Simulation summary

detailed balance with unit sticking on r²SCAN+rVV10//rev-vdW-DF2 gives CHCF adsorbed on the Ir (100) facet (remark: the same calculation in rev-vdW-DF2 missed its lab check on binding energies) a common logarithm of the desorption rate coefficient k_des in s⁻¹ at 200 °C of -33.2, a common logarithm of the desorption rate coefficient k_des in s⁻¹ at 300 °C of -24.4 and a common logarithm of the desorption rate coefficient k_des in s⁻¹ at 400 °C of -18.2.